Relaxed structures from a DFT study of a Si dangling bond (backed by two Si and one O) near the interface of HfO2/SiO2 on Si(001) (model 2)

They can include metastable forms and reference structures, such as a clean host or a free molecule. Learned potentials proposed many of the starting structures, and made any amorphous part.

A reaction's end (ClH4Hf33O130Si122, net moment 1 μB), relaxed in HSE06:
290
Lattice="10.8885 0 0 0 10.8885 0 -0.2638 -0.329 39.0348" pbc="T T T"
O 7.955 7.975 0.213
O 2.732 8.066 0.284
O 2.67 2.572 0.373
Si 1.646 6.891 0.616
Si 9.02 9.167 0.571
Si 1.58 1.421 0.743
Si 7.357 1.622 0.657
Si 8.969 3.43 0.745
Si 6.838 6.875 0.685
Si 3.75 3.708 0.814
Si 3.84 9.184 0.752
Si 10.772 8.017 1.75
Si 5.465 2.516 1.866
Si 8.023 5.233 1.92
Si 10.772 2.523 1.968
Si 2.67 10.723 2.048
Si 2.617 5.306 2.079
Si 5.366 8.026 2.087
Si 8.091 10.75 2.053
Si 9.459 6.63 3.208
Si 4.092 1.198 3.318
Si 1.205 3.934 3.349
Si 6.693 3.91 3.33
Si 1.216 9.333 3.268
Si 9.519 1.139 3.394
Si 4.022 6.623 3.41
Si 6.696 9.426 3.406
Si 2.662 2.568 4.636
Si 8.11 7.995 4.631
Si 8.097 2.546 4.661
Si 5.362 5.243 4.732
Si 10.758 5.305 4.683
Si 2.601 8.003 4.663
Si 10.84 10.668 4.731
Si 5.345 10.747 4.767
Si 1.324 1.184 6.016
Si 9.424 3.919 6.039
Si 1.263 6.641 6.034
Si 6.745 6.636 6.018
Si 6.741 1.216 6.062
Si 3.985 3.904 6.069
Si 9.445 9.33 6.058
Si 3.957 9.354 6.052
Si 10.825 2.545 7.354
Si 5.379 2.564 7.418
Si 2.622 5.286 7.397
Si 8.075 5.279 7.4
Si 5.351 7.981 7.37
Si 10.808 7.982 7.413
Si 2.631 10.721 7.418
Si 8.082 10.715 7.398
Si 4.016 1.185 8.743
Si 9.456 1.2 8.733
Si 1.271 3.908 8.737
Si 6.714 9.334 8.733
Si 6.73 3.937 8.786
Si 3.991 6.64 8.764
Si 9.44 6.624 8.758
Si 1.266 9.354 8.774
Si 2.662 2.562 10.073
Si 8.139 2.585 10.116
Si 10.782 5.248 10.097
Si 5.349 5.287 10.133
Si 2.638 8.007 10.141
Si 8.078 7.984 10.106
Si 5.361 10.695 10.079
Si 10.757 10.694 10.104
Si 1.266 1.191 11.361
Si 6.756 1.171 11.374
Si 1.228 6.613 11.441
Si 4.008 3.898 11.478
Si 6.731 6.639 11.488
Si 9.396 9.344 11.503
Si 4.022 9.376 11.495
Si 9.477 3.94 11.554
Si 5.437 2.492 12.747
Si 2.592 10.776 12.747
Si 0.03 2.527 12.81
Si 2.596 5.269 12.782
Si 10.738 7.936 12.834
Si 8.029 10.748 12.829
Si 8.047 5.289 12.91
Si 5.423 8.037 12.854
Si 9.49 1.192 14.103
Si 3.967 1.251 14.085
Si 4.01 6.622 14.072
Si 1.276 9.341 14.058
Si 6.726 3.803 14.219
Si 1.376 3.856 14.243
Si 9.343 6.692 14.334
Si 6.661 9.482 14.308
Si 4.964 4.894 15.292
Si 2.816 8.161 15.347
Si 3.398 3.117 15.422
Si 10.528 4.94 15.374
Si 10.66 10.524 15.375
Si 8.375 2.664 15.533
Si 4.873 10.538 15.532
Si 8.279 8.456 15.672
O 9.383 3.897 15.877
O 3.871 9.29 15.888
O 9.541 9.458 15.959
O 2.086 7.448 16.615
H 5.274 5.257 16.704
O 0.394 5.358 16.738
O 8.052 1.903 16.937
O 5.061 0.39 16.982
O 3.853 2.725 16.98
O 7.584 8.321 17.168
Si 1.179 6.49 17.517
Cl 0.648 2.017 17.738
Si 4.67 1.679 17.899
O 0.037 7.392 18.211
Si 7.626 1.452 18.434
H 0.559 3.097 18.435
O 2.115 5.631 18.536
O 7.602 10.702 18.495
O 6.103 2.047 18.599
Si 7.579 9.093 18.6
O 3.619 1.494 19.146
O 3.894 7.416 19.063
O 8.868 8.567 19.445
O 4.115 9.947 19.384
O 6.305 8.55 19.476
O 8.645 2.024 19.56
Si 10.343 7.902 19.612
Si 3.066 6.181 19.707
Si 4.734 8.543 19.857
Si 3.625 0.326 20.228
O 4.166 5.159 20.259
O 0.555 8.785 20.325
O 10.491 3.778 20.56
O 9.973 6.585 20.552
Si 9.643 2.387 20.818
O 6.773 5.793 20.771
O 2.018 6.572 20.908
O 2.216 -0.105 20.953
O 10.71 1.136 21.041
Si 5.41 5.108 21.291
O 4.237 8.368 21.409
O 4.586 0.653 21.47
O 5.566 3.56 21.681
Hf 8.26 6.711 21.674
Hf 1.96 8.51 21.727
Hf 0.246 5.243 21.832
O 6.995 10.468 21.755
Si 1.015 0.543 21.94
O 8.765 2.462 22.184
O 9.1 8.648 22.269
Si 5.68 0.203 22.523
O 6.818 7.942 22.633
Si 7.687 9.342 22.702
O 0.695 10.014 22.716
O 9.199 5.451 22.784
O 5.075 5.749 22.802
O 1.663 1.585 22.941
O 0.577 7.355 22.982
O -0.006 3.718 23.072
O 2.028 5.025 23.132
O 6.051 1.476 23.469
O 2.923 8.178 23.524
Hf 5.409 3.529 23.617
Hf 4.925 7.718 23.632
O 5.367 9.959 23.669
Hf 9.116 3.33 23.929
Hf 10.389 8.851 24.045
Hf 1.615 3.195 24.133
O 8.072 10.01 24.124
O 3.681 2.824 24.325
O 7.199 3.983 24.278
Hf 1.966 6.561 24.477
O 8.965 7.715 24.983
Hf 6.681 0.394 25.24
O -0.129 2.414 25.214
O 3.823 6.552 25.188
O 8.27 1.857 25.268
O 6.149 7.515 25.286
O 0.656 5.223 25.366
O 0.057 10.242 25.442
O 0.664 7.822 25.616
O 5.225 4.377 25.867
O 9.098 4.485 25.911
O 5.83 1.968 26.139
Hf 9.981 6.339 26.135
O 2.046 3.332 26.152
Hf 9.81 0.834 26.3
Hf 3.929 2.753 26.425
Hf 7.176 3.603 26.401
Hf 7.523 8.562 26.427
O 5.71 10.044 26.45
O 8.214 10.494 26.562
Hf 5.177 6.297 26.77
Hf 0.225 3.704 27.032
O 3.097 8.799 27.235
Hf 1.2 9.423 27.179
O 3.352 0.983 27.274
O 6.849 5.231 27.537
O 8.981 7.562 27.482
O 9.739 2.323 27.69
O 6.297 7.774 27.831
O 0.074 0.062 27.894
O 10.697 5.535 27.874
Hf 4.491 10.132 28.139
O 7.236 2.798 28.308
O 3.876 3.51 28.331
O 3.838 6.211 28.263
O 1.115 2.723 28.542
O 0.75 7.995 28.481
O 6.466 10.126 29.081
Hf 2.903 1.902 29.184
O 2.319 10.029 29.212
Hf 9.926 7.113 29.306
Hf 2.725 7.727 29.287
O 4.612 0.842 29.442
Hf 10.519 1.378 29.46
Hf 7.171 4.492 29.528
Hf 6.61 1.274 29.582
O 4.47 8.616 29.639
O 8.619 0.768 29.664
O 8.874 5.441 29.767
Hf 6.419 8.139 29.865
Hf 4.137 4.793 30.02
O 5.941 6.037 29.993
O 8.555 8.428 30.08
O 5.655 3.204 30.268
O 1.515 1.251 30.5
O 2.722 6.051 30.537
O 2.902 3.283 30.818
O 10.507 10.487 30.818
O -0.161 6.428 31.014
O 10.501 2.841 31.05
O 1.811 8.228 31.106
Hf 1.637 10.196 31.203
Hf 8.527 10.315 31.264
O 7.851 3.793 31.369
O 7.005 1.106 31.52
Hf 9.7 4.707 31.585
O 6.786 9.174 31.68
Hf 1.388 2.727 32.032
O 4.959 4.762 32.144
O 3.378 10.386 32.085
Hf 6.141 2.879 32.323
Hf 1.549 6.528 32.269
O 0.8 4.579 32.493
O 5.355 7.444 32.645
O 1.146 0.755 32.927
O 4.673 1.635 32.873
Si 6.183 8.75 33.138
Si 4.742 6.016 33.181
O 8.856 10.343 33.236
Si 4.197 0.161 33.292
O 9.011 5.36 33.298
O 3.174 6.225 33.38
O 0.578 7.59 33.617
O 5.33 9.976 33.751
O 6.558 3.326 34.188
O 7.399 8.439 34.17
Si 1.684 0.937 34.444
O 1.595 2.629 34.403
O 5.614 5.764 34.504
O 3.172 0.368 34.574
Si 8.548 9.535 34.606
Si 9.243 5.139 34.867
O 10.196 3.815 35.027
Si 0.031 7.639 35.115
Si 6.396 4.541 35.214
O 9.911 8.903 35.232
O 10.025 6.363 35.539
O 0.771 0.404 35.65
Si 0.805 3.569 35.551
O 7.877 4.968 35.699
O 1.63 4.906 35.788
O 7.906 10.393 35.839
O 1.322 7.541 36.129
O 5.486 4.258 36.516
Si 1.928 6.172 36.771
O 0.737 2.661 36.882
Si 0.243 1.121 37.014
O 3.545 6.178 36.957
O 9.534 1.065 37.114
Si 8.353 -0.029 37.315
Si 4.686 5.184 37.563
O 7.131 0.675 38.138
O 1.147 5.886 38.177
O 8.986 9.636 38.193
O 0.87 0.451 38.335
H 9.076 3.485 38.393
O 5.76 6.057 38.398
O 3.947 4.113 38.493
H 4.201 9.445 38.575

A reaction's end (ClH4Hf33O130Si122, net moment 1 μB), relaxed in HSE06:
290
Lattice="10.8885 0 0 0 10.8885 0 -0.2638 -0.329 39.0348" pbc="T T T"
O 7.957 7.972 0.212
O 2.733 8.063 0.284
O 2.674 2.569 0.372
Si 1.647 6.888 0.614
Si 9.022 9.165 0.568
Si 1.582 1.418 0.739
Si 7.36 1.62 0.655
Si 8.972 3.428 0.742
Si 6.84 6.872 0.682
Si 3.842 9.181 0.749
Si 3.752 3.705 0.811
Si 10.773 8.015 1.748
Si 5.468 2.513 1.864
Si 8.025 5.23 1.917
Si 10.775 2.519 1.964
Si 2.672 10.72 2.045
Si 2.619 5.303 2.078
Si 5.368 8.023 2.084
Si 8.094 10.747 2.05
Si 9.461 6.627 3.205
Si 4.095 1.195 3.315
Si 1.208 3.93 3.346
Si 6.696 3.907 3.328
Si 1.218 9.33 3.265
Si 9.523 1.136 3.392
Si 4.025 6.62 3.407
Si 6.698 9.423 3.402
Si 2.665 2.564 4.633
Si 8.113 7.992 4.628
Si 8.1 2.542 4.658
Si 5.365 5.24 4.729
Si 10.761 5.301 4.679
Si 2.604 7.999 4.66
Si 10.843 10.665 4.729
Si 5.348 10.743 4.763
Si 1.329 1.181 6.014
Si 9.428 3.915 6.036
Si 1.265 6.637 6.03
Si 6.748 6.633 6.015
Si 3.96 9.35 6.048
Si 6.744 1.212 6.059
Si 3.988 3.9 6.066
Si 9.447 9.326 6.054
Si 10.829 2.542 7.352
Si 5.381 2.56 7.414
Si 2.625 5.282 7.394
Si 8.078 5.275 7.396
Si 5.354 7.977 7.367
Si 10.81 7.977 7.409
Si 2.636 10.717 7.416
Si 8.085 10.711 7.394
Si 4.021 1.181 8.742
Si 9.46 1.195 8.727
Si 1.275 3.905 8.736
Si 6.716 9.331 8.73
Si 6.732 3.933 8.781
Si 3.994 6.636 8.76
Si 9.442 6.62 8.755
Si 1.27 9.348 8.768
Si 2.666 2.558 10.071
Si 8.142 2.582 10.11
Si 10.785 5.246 10.096
Si 5.353 5.283 10.129
Si 2.642 8.003 10.136
Si 8.077 7.978 10.102
Si 5.367 10.692 10.079
Si 10.76 10.687 10.096
Si 1.268 1.184 11.352
Si 6.765 1.168 11.371
Si 1.233 6.611 11.439
Si 4.016 3.893 11.476
Si 9.478 3.936 11.549
Si 6.731 6.634 11.487
Si 9.4 9.334 11.495
Si 4.026 9.37 11.491
Si 5.447 2.488 12.748
Si 2.595 10.771 12.741
Si 0.029 2.518 12.798
Si 2.602 5.264 12.778
Si 10.741 7.93 12.833
Si 8.034 10.738 12.823
Si 8.049 5.287 12.908
Si 5.422 8.03 12.857
Si 3.971 1.248 14.076
Si 9.485 1.192 14.098
Si 4.006 6.617 14.079
Si 1.28 9.336 14.055
Si 1.376 3.846 14.226
Si 6.731 3.805 14.223
Si 9.345 6.683 14.336
Si 6.665 9.479 14.304
Si 4.959 4.885 15.295
Si 3.392 3.107 15.413
Si 10.541 4.932 15.368
Si 2.817 8.163 15.356
Si 10.65 10.511 15.358
Si 8.381 2.666 15.537
Si 4.878 10.539 15.525
Si 8.281 8.454 15.67
O 9.42 3.87 15.889
O 3.885 9.286 15.876
O 9.544 9.46 15.95
O 2.085 7.476 16.632
H 5.266 5.244 16.708
O 0.438 5.363 16.704
O 8.053 1.9 16.935
O 5.061 0.393 16.973
Cl 0.701 0.487 16.984
O 3.818 2.709 16.976
O 7.588 8.329 17.166
Si 1.186 6.492 17.52
Si 4.657 1.675 17.893
O 0.022 7.367 18.208
Si 7.617 1.458 18.433
H 1.089 2.986 18.409
O 2.132 5.647 18.532
O 7.588 10.709 18.493
O 6.091 2.054 18.587
Si 7.584 9.1 18.6
O 3.602 1.486 19.137
O 3.907 7.423 19.073
O 8.883 8.592 19.433
O 4.142 9.954 19.394
O 8.647 2.029 19.549
O 6.321 8.545 19.483
Si 10.345 7.904 19.606
Si 3.073 6.188 19.711
Si 4.75 8.545 19.868
Si 3.63 0.328 20.23
O 4.17 5.161 20.261
O 0.567 8.781 20.31
O 10.459 3.803 20.584
O 9.965 6.599 20.559
Si 9.645 2.395 20.81
O 6.774 5.801 20.772
O 2.023 6.577 20.911
O 2.221 -0.11 20.951
O 10.729 1.152 21.003
Si 5.413 5.112 21.292
O 4.247 8.374 21.419
O 4.583 0.673 21.473
O 5.573 3.565 21.682
Hf 8.257 6.716 21.684
Hf 1.958 8.515 21.726
Hf 0.24 5.246 21.83
O 6.987 10.475 21.753
Si 1.014 0.55 21.925
O 8.776 2.44 22.186
O 9.095 8.657 22.265
Si 5.676 0.214 22.526
O 6.816 7.951 22.637
Si 7.683 9.351 22.7
O 0.682 10.024 22.702
O 9.193 5.454 22.793
O 5.077 5.752 22.804
O 1.657 1.592 22.93
O 0.576 7.365 22.982
O -0.009 3.73 23.083
O 2.029 5.028 23.135
O 6.052 1.485 23.472
O 2.921 8.186 23.526
Hf 5.406 3.539 23.618
Hf 4.921 7.725 23.633
O 5.363 9.97 23.672
Hf 9.113 3.326 23.925
Hf 10.386 8.859 24.042
Hf 1.615 3.197 24.131
O 8.071 10.02 24.12
O 3.682 2.822 24.324
O 7.199 3.984 24.277
Hf 1.964 6.565 24.476
O 8.964 7.721 24.981
Hf 6.679 0.397 25.241
O -0.129 2.415 25.214
O 3.822 6.557 25.187
O 8.269 1.86 25.271
O 6.147 7.519 25.286
O 0.657 5.23 25.371
O 0.059 10.248 25.438
O 0.662 7.828 25.617
O 5.224 4.379 25.863
O 9.098 4.486 25.911
O 5.83 1.969 26.145
O 2.045 3.334 26.15
Hf 9.978 6.341 26.132
Hf 9.809 0.836 26.299
Hf 3.928 2.754 26.423
Hf 7.176 3.604 26.4
Hf 7.521 8.565 26.427
O 5.709 10.045 26.451
O 8.214 10.495 26.561
Hf 5.176 6.3 26.767
Hf 0.224 3.708 27.029
O 3.096 8.801 27.234
Hf 1.199 9.423 27.174
O 3.35 0.985 27.273
O 6.846 5.232 27.536
O 8.98 7.564 27.48
O 9.74 2.324 27.69
O 6.296 7.775 27.832
O 0.074 0.062 27.892
O 10.694 5.538 27.873
Hf 4.491 10.134 28.139
O 7.239 2.8 28.308
O 3.875 3.512 28.329
O 3.837 6.213 28.262
O 1.115 2.726 28.541
O 0.75 7.997 28.48
O 6.466 10.127 29.081
Hf 2.902 1.904 29.182
O 2.321 10.03 29.213
Hf 9.926 7.114 29.303
Hf 2.725 7.729 29.285
O 4.612 0.845 29.44
Hf 10.52 1.379 29.457
Hf 7.17 4.494 29.527
Hf 6.611 1.275 29.58
O 4.47 8.617 29.639
O 8.62 0.768 29.663
O 8.873 5.443 29.768
Hf 6.419 8.14 29.864
Hf 4.137 4.795 30.018
O 5.94 6.038 29.993
O 8.555 8.43 30.079
O 5.655 3.206 30.267
O 1.515 1.253 30.498
O 2.723 6.053 30.537
O 2.902 3.285 30.817
O 10.508 10.488 30.817
O 10.5 2.843 31.048
O -0.161 6.428 31.012
O 1.811 8.229 31.106
Hf 1.638 10.198 31.201
Hf 8.528 10.314 31.261
O 7.851 3.795 31.369
O 7.005 1.107 31.518
Hf 9.7 4.708 31.584
O 6.786 9.175 31.68
Hf 1.388 2.728 32.03
O 4.959 4.762 32.144
O 3.379 10.386 32.085
Hf 6.141 2.879 32.321
Hf 1.549 6.528 32.267
O 0.8 4.58 32.494
O 5.354 7.445 32.646
O 1.147 0.757 32.925
O 4.673 1.636 32.874
Si 6.183 8.75 33.137
Si 4.741 6.017 33.18
O 8.858 10.342 33.234
Si 4.198 0.161 33.291
O 9.012 5.36 33.298
O 3.174 6.226 33.38
O 0.578 7.589 33.617
O 5.33 9.976 33.751
O 6.56 3.326 34.187
O 7.399 8.439 34.169
Si 1.685 0.937 34.442
O 1.596 2.629 34.403
O 5.613 5.763 34.505
O 3.173 0.368 34.573
Si 8.549 9.535 34.604
Si 9.244 5.14 34.867
O 10.196 3.815 35.029
Si 0.031 7.639 35.115
Si 6.397 4.541 35.212
O 9.911 8.902 35.232
Si 0.805 3.568 35.55
O 10.026 6.363 35.541
O 0.77 0.403 35.647
O 7.877 4.969 35.699
O 1.631 4.905 35.788
O 7.908 10.393 35.837
O 1.323 7.541 36.13
O 5.487 4.256 36.514
Si 1.929 6.171 36.769
O 0.738 2.66 36.882
Si 0.244 1.12 37.012
O 3.545 6.178 36.957
O 9.536 1.064 37.115
Si 8.355 -0.031 37.313
Si 4.687 5.183 37.56
O 7.132 0.672 38.137
O 1.148 5.884 38.176
O 8.988 9.633 38.191
O 0.873 0.449 38.332
H 9.08 3.483 38.391
O 5.761 6.055 38.396
O 3.949 4.111 38.492
H 4.199 9.439 38.569

A reaction's end (ClH3Hf33O130Si122), relaxed in HSE06:
289
Lattice="10.8885 0 0 0 10.8885 0 -0.2638 -0.329 39.0348" pbc="T T T"
O 7.955 7.975 0.215
O 2.732 8.067 0.287
O 2.671 2.572 0.375
Si 1.646 6.892 0.617
Si 9.02 9.167 0.572
Si 1.579 1.421 0.743
Si 7.358 1.622 0.658
Si 8.969 3.431 0.746
Si 6.837 6.875 0.686
Si 3.75 3.708 0.815
Si 3.84 9.185 0.754
Si 10.771 8.018 1.751
Si 5.465 2.516 1.867
Si 8.023 5.233 1.921
Si 10.772 2.523 1.968
Si 2.669 10.723 2.05
Si 2.617 5.307 2.081
Si 5.366 8.026 2.088
Si 8.091 10.75 2.054
Si 9.459 6.631 3.209
Si 4.092 1.198 3.319
Si 1.205 3.934 3.35
Si 6.693 3.911 3.332
Si 1.215 9.334 3.27
Si 9.519 1.14 3.396
Si 4.022 6.623 3.411
Si 6.696 9.427 3.407
Si 2.662 2.568 4.637
Si 8.11 7.995 4.632
Si 8.097 2.546 4.662
Si 5.362 5.244 4.734
Si 10.758 5.305 4.683
Si 2.601 8.003 4.664
Si 10.84 10.669 4.733
Si 5.345 10.747 4.767
Si 1.325 1.185 6.019
Si 9.425 3.919 6.04
Si 1.262 6.641 6.034
Si 6.745 6.637 6.019
Si 6.741 1.216 6.063
Si 3.985 3.904 6.07
Si 9.444 9.33 6.059
Si 3.957 9.354 6.053
Si 10.826 2.546 7.357
Si 5.378 2.564 7.419
Si 2.622 5.286 7.399
Si 8.075 5.279 7.4
Si 5.351 7.981 7.371
Si 10.808 7.981 7.413
Si 2.632 10.721 7.42
Si 8.082 10.715 7.399
Si 4.017 1.185 8.746
Si 9.457 1.2 8.732
Si 1.272 3.911 8.742
Si 6.713 9.335 8.735
Si 6.729 3.938 8.785
Si 3.991 6.64 8.765
Si 9.439 6.624 8.758
Si 1.267 9.352 8.773
Si 2.662 2.562 10.075
Si 8.139 2.587 10.115
Si 5.35 5.287 10.134
Si 10.782 5.252 10.102
Si 2.639 8.008 10.141
Si 8.074 7.982 10.106
Si 5.362 10.696 10.084
Si 10.757 10.691 10.101
Si 1.265 1.187 11.358
Si 6.761 1.173 11.374
Si 1.23 6.618 11.446
Si 4.012 3.897 11.48
Si 6.729 6.639 11.492
Si 9.397 9.338 11.5
Si 4.022 9.375 11.498
Si 9.475 3.942 11.554
Si 2.591 10.774 12.748
Si 0.025 2.523 12.802
Si 5.443 2.493 12.751
Si 2.598 5.268 12.782
Si 10.739 7.938 12.842
Si 8.029 10.741 12.825
Si 8.048 5.293 12.915
Si 5.42 8.034 12.861
Si 9.478 1.197 14.098
Si 3.968 1.25 14.081
Si 4.003 6.621 14.081
Si 1.275 9.346 14.07
Si 6.726 3.811 14.226
Si 1.372 3.85 14.231
Si 9.345 6.689 14.344
Si 6.662 9.483 14.309
Si 4.955 4.889 15.299
Si 3.387 3.111 15.418
Si 10.537 4.932 15.376
Si 2.813 8.163 15.362
Si 10.644 10.527 15.37
Si 8.372 2.667 15.539
Si 4.873 10.54 15.531
Si 8.283 8.461 15.675
O 9.412 3.871 15.891
O 3.88 9.286 15.884
O 9.543 9.471 15.962
O 2.083 7.461 16.631
H 5.263 5.247 16.713
O 0.431 5.349 16.718
O 8.043 1.9 16.935
O 5.054 0.397 16.977
Cl 0.679 0.534 16.992
O 3.808 2.712 16.982
O 7.586 8.331 17.168
Si 1.184 6.481 17.524
Si 4.649 1.678 17.898
O 0.023 7.365 18.209
Si 7.611 1.458 18.435
O 2.129 5.636 18.537
O 7.584 10.709 18.498
O 6.085 2.053 18.592
Si 7.581 9.1 18.604
O 3.593 1.486 19.14
O 3.901 7.421 19.073
O 8.88 8.587 19.435
O 4.14 9.954 19.394
O 8.646 2.03 19.546
O 6.316 8.543 19.483
Si 10.343 7.901 19.607
Si 3.071 6.184 19.713
Si 4.745 8.543 19.868
Si 3.627 0.325 20.232
O 4.171 5.161 20.262
O 0.564 8.779 20.311
O 10.469 3.795 20.577
O 9.964 6.595 20.559
Si 9.647 2.393 20.806
O 6.774 5.798 20.773
O 2.021 6.574 20.913
O 2.22 -0.114 20.954
O 10.728 1.147 21.001
Si 5.413 5.11 21.294
O 4.244 8.371 21.418
O 4.583 0.671 21.472
O 5.571 3.563 21.683
Hf 8.258 6.712 21.686
Hf 1.955 8.512 21.728
Hf 0.24 5.241 21.826
O 6.986 10.472 21.754
Si 1.011 0.547 21.926
O 8.777 2.441 22.182
O 9.094 8.654 22.267
Si 5.676 0.212 22.526
O 6.814 7.948 22.637
Si 7.682 9.348 22.701
O 0.679 10.022 22.704
O 9.192 5.449 22.792
O 5.076 5.75 22.805
O 1.654 1.59 22.93
O 0.574 7.363 22.983
O -0.009 3.726 23.082
O 2.029 5.025 23.136
O 6.051 1.482 23.472
O 2.919 8.184 23.526
Hf 5.404 3.537 23.619
Hf 4.92 7.723 23.633
O 5.361 9.968 23.672
Hf 9.113 3.324 23.924
Hf 10.384 8.856 24.043
Hf 1.614 3.195 24.131
O 8.069 10.016 24.122
O 3.68 2.819 24.325
O 7.198 3.982 24.277
Hf 1.962 6.563 24.476
O 8.962 7.718 24.982
Hf 6.678 0.395 25.241
O -0.13 2.413 25.214
O 3.82 6.554 25.188
O 8.268 1.857 25.27
O 6.146 7.517 25.286
O 0.656 5.228 25.371
O 0.057 10.245 25.439
O 0.66 7.826 25.618
O 5.223 4.378 25.864
O 9.097 4.483 25.911
O 5.829 1.967 26.145
Hf 9.977 6.339 26.133
O 2.044 3.332 26.151
Hf 9.808 0.834 26.299
Hf 3.926 2.753 26.424
Hf 7.175 3.603 26.4
Hf 7.52 8.563 26.427
O 5.707 10.044 26.452
O 8.212 10.494 26.561
Hf 5.174 6.298 26.768
Hf 0.223 3.706 27.029
O 3.094 8.8 27.236
Hf 1.196 9.421 27.175
O 3.349 0.984 27.275
O 6.845 5.231 27.537
O 8.979 7.563 27.481
O 9.738 2.322 27.69
O 6.295 7.774 27.832
O 0.071 0.06 27.893
O 10.692 5.536 27.874
Hf 4.489 10.133 28.14
O 7.237 2.799 28.309
O 3.874 3.511 28.33
O 3.835 6.212 28.263
O 1.113 2.724 28.541
O 0.749 7.995 28.481
O 6.464 10.127 29.082
Hf 2.901 1.903 29.183
O 2.319 10.029 29.214
Hf 9.924 7.113 29.304
Hf 2.723 7.728 29.287
O 4.61 0.844 29.442
Hf 10.518 1.378 29.458
Hf 7.168 4.493 29.527
Hf 6.609 1.274 29.582
O 4.469 8.617 29.64
O 8.618 0.768 29.664
O 8.871 5.442 29.769
Hf 6.418 8.139 29.864
Hf 4.135 4.795 30.019
O 5.939 6.038 29.994
O 8.553 8.429 30.079
O 5.653 3.205 30.268
O 1.513 1.252 30.5
O 2.721 6.052 30.538
O 2.9 3.284 30.818
O 10.505 10.488 30.819
O 10.499 2.842 31.049
O -0.163 6.427 31.013
O 1.809 8.229 31.108
Hf 1.636 10.197 31.203
Hf 8.527 10.314 31.263
O 7.849 3.794 31.37
O 7.002 1.106 31.519
Hf 9.698 4.707 31.585
O 6.785 9.173 31.681
Hf 1.386 2.728 32.031
O 4.957 4.762 32.145
O 3.377 10.386 32.087
Hf 6.139 2.88 32.322
Hf 1.547 6.528 32.268
O 0.798 4.579 32.495
O 5.351 7.445 32.648
O 1.145 0.757 32.927
O 4.671 1.636 32.874
Si 6.181 8.75 33.139
Si 4.739 6.016 33.182
O 8.855 10.343 33.237
Si 4.196 0.161 33.292
O 9.01 5.36 33.299
O 3.171 6.224 33.381
O 0.575 7.589 33.618
O 5.329 9.978 33.751
O 6.556 3.325 34.189
O 7.396 8.439 34.172
Si 1.683 0.938 34.444
O 1.594 2.63 34.405
O 5.61 5.763 34.506
O 3.171 0.369 34.575
Si 8.547 9.535 34.606
Si 9.242 5.14 34.868
O 10.194 3.815 35.03
Si 0.029 7.639 35.116
Si 6.395 4.541 35.214
O 9.908 8.903 35.233
O 10.023 6.363 35.542
Si 0.803 3.569 35.552
O 0.77 0.404 35.651
O 7.875 4.969 35.7
O 1.629 4.906 35.791
O 7.905 10.394 35.84
O 1.32 7.542 36.131
O 5.485 4.258 36.517
Si 1.927 6.172 36.771
O 0.736 2.661 36.885
Si 0.242 1.121 37.014
O 3.543 6.179 36.959
O 9.534 1.065 37.117
Si 8.353 -0.029 37.315
Si 4.685 5.185 37.563
O 7.13 0.674 38.139
O 1.147 5.887 38.179
O 8.986 9.636 38.195
O 0.87 0.452 38.336
H 9.077 3.486 38.394
O 5.759 6.058 38.4
O 3.947 4.114 38.495
H 4.201 9.446 38.577
